Crystal  Method  d$_{min}$(C–Rh), adsorbate C to surface Rh [angstrom]  Longest C-C bond length in the adsorbate [angstrom]
CHCHCCHCHC adsorbed on Rh(100)  rev-vdW-DF2  1.97  1.46